DFT results

Crystal	Symmetry	Case	Theory	Remark	Result
bixbyite lanthanum oxide	-	Mg$_{La}$, substitutional site 8a, coordination number 6 with O ligands, mean bond length at the site 2.45 Å	hybrid DFT (HSE06)	-	distance from the Mg atom to its nearest neighbour, O (charge +2) 1.99 Å; displacement of the Mg atom from the lattice site (charge +2) 0.73 Å; distance from the Mg atom to its nearest neighbour, O (charge +1) 2.07 Å; displacement of the Mg atom from the lattice site (charge +1) 0.54 Å; distance from the Mg atom to its nearest neighbour, O (charge -1) 2.12 Å; displacement of the Mg atom from the lattice site (charge -1) 0.34 Å
hydroxylated wurtzite ZnO(0001) (5.6 bridging OH/nm²)	-	band of the bend of OH bonded to three Zn (mixed with the bend of OH bonded to Mo and Zn; Mo-O stretch of OH bonded to Mo and Zn; the lower in wavenumber of 2 such; one mode per cell) at the reacting site after the step O-H* + MoO2Cl2 → O-MoO2Cl* + HCl, 1.1 nm² supercell	DFT (PBEsol)	such values missed their lab check in r2SCAN+rVV10; the slab has an unscreened polarization field; the product may have lower forms	harmonic wavenumber 489 cm-1
low-cristobalite SiO$_{2}$(101) (single-silanol coverage: 4.9 nm⁻²)	-	band of the wag of CH2 bonded to C and N (the higher in wavenumber of 2 such; one mode per cell) at the reacting site after the step O-H* + SiMe3(NEt2) → O-SiMe2(NEt2)* + CH4, 1.6 nm² supercell	r²SCAN+rVV10	the product may have lower forms	share of the named motion in the band 67 %
amorphous Ga$_{2}$O$_{3}$	-	O atom (bonded to 3 Ga; 2.63 Å from the defect) at an O vacancy (charge +2; the missing O was bonded to 3 Ga; nearest metals Ga at 2.1 Å, Ga at 2.1 Å, Ga at 2.2 Å, Ga at 3.1 Å and Ga at 3.1 Å)	LAK on r²SCAN geometries	such values missed their lab check; a learned potential made the glass	quadrupole coupling C_Q of ¹⁷O 6.44 MHz
gas-phase abstraction Ru(MeCp)2 + H → Ru(cyclo[C(CH2)CHCHCHCH])(MeCp) + H2	-	-	ωB97X-D3(BJ)	-	Hirshfeld charge on the Ru in the first product 0.30 e; H-H distance (new bond in the second product) 0.76 Å; H-H Mayer bond order (new bond in the second product) 1.00
amorphous Si$_{3}$N$_{4}$ with 4.3 F and 4.3 NH per nm², with adsorbed HBr	-	coverage 0.86 per nm², reacted: split into Br (unbound) and H (on N), 1 Br-H bond opened	HSE06-D3//r²SCAN+rVV10	not checked against measurements; one small patch, and a learned potential made the glass; the surface is metastable, as it has a lower form; other products may be lower	reactive adsorption energy from the gas (negative if exothermic) -0.68 eV
V_Si at the Si/W-terminated C11b WSi$_{2}$(110) surface	-	unreconstructed surface	PBEsol + transition-state theory with r²SCAN vibrations	the same calculation in r2SCAN missed its lab check on pure metals' adatoms; this ideal face wouldn't be stable in equilibrium; may not be converged with the cell's size	log10 of the surface mass-transport diffusivity δD in cm³/s at 100 °C (along [-110], stoichiometric crystal) -39.7; log10 of the surface mass-transport diffusivity δD in cm³/s at 300 °C (along [-110], stoichiometric crystal) -29.4; log10 of the surface mass-transport diffusivity δD in cm³/s at 400 °C (along [-110], stoichiometric crystal) -26.6
zinc-blende SiGe	F-43m	Mn on Si's site, an ordered alloy, charge 0, spin 3/2, about C3v symmetry, nucleus: Ge with 3 Si at 2.37 to 2.40 Å and 1 Mn at 2.51 Å, 2.51 Å from the atom with the most spin, mean of 3 alike	r²SCAN on HSE06 geometries	may be spin-contaminated; sensitive to the k-mesh	net spin on the atom (in its Voronoi cell) -0.161 electrons